Calculated properties

Task: estimate the DFT-PBEsol result for GeSi2O6 (No. 21) (remark: doubtful).
Answer: hole mass (harmonic mean over directions) 2.977 m_e

Task: estimate the DFT-PBE result for HfTi3O8 (Immm) (+2.4% biaxial strain in the (001) plane).
Answer: hole mass (harmonic mean over directions) 2.451 m_e, energy relative to the unstrained cell 21.04 meV/atom and mean in-plane stress, positive in tension 12.28 GPa

Q: What does rev-vdW-DF2 give for Ba2ZrHfO6 (No. 225) (remark: doubtful)?
A: The hole mass (harmonic mean over directions) is 1.145 m_e.

Q: What does DFT-PBEsol give for Cd2Zn3S5 (No. 160) (-3% biaxial strain in (11-20), no Poisson relaxation)?
A: The hole mass (harmonic mean over directions) is 0.434 m_e, the energy relative to the unstrained cell is 21.86 meV/atom and the mean in-plane stress, positive in tension is -5.487 GPa.

Q: What does DFT-PBE give for Hf3ZrO8 (C2/m) (-3% biaxial strain in the (001) plane)?
A: The hole mass (harmonic mean over directions) is 3.571 m_e, the energy relative to the unstrained cell is 21.97 meV/atom and the mean in-plane stress, positive in tension is -9.341 GPa.

Task: estimate the DFT-PBEsol result for La2Lu2N3F3 (No. 6) ((001) plane strained biaxially by -1%).
Answer: hole mass (harmonic mean over directions) 1.119 m_e, energy relative to the unstrained cell 1.840 meV/atom and mean in-plane stress, positive in tension -1.724 GPa

Task: estimate the DFT-PBE result for Pb2Ge3C5 (C2) (on the lattice of Pb2Si3C5).
Answer: hole mass (harmonic mean over directions) 0.306 m_e

Q: What does DFT (LDA) give for Li2NbBiO6 (No. 146) (uniaxial strain ε = +1% along [0001])?
A: The hole mass (harmonic mean over directions) is 1.933 m_e, the energy relative to the unstrained cell is 0.229 meV/atom and the uniaxial stress, positive in tension is 1.099 GPa.

Q: What does DFT-PBE give for Sr3Ti2ZrO9 (P4/mmm)?
A: The hole mass (harmonic mean over directions) is 1.458 m_e.

Task: estimate the DFT (LDA) result for In3AlGa2S3Se3 (No. 8).
Answer: hole mass (harmonic mean over directions) 0.244 m_e

Task: estimate the optB88-vdW result for Sc4AlN5 (No. 12) (remark: doubtful: the gap is so narrow that the bands may be inverted).
Answer: hole mass (harmonic mean over directions) 0.392 m_e

Q: What does DFT (r2SCAN) give for Li2AlInTe4 (I-4)?
A: The hole mass (harmonic mean over directions) is 0.491 m_e.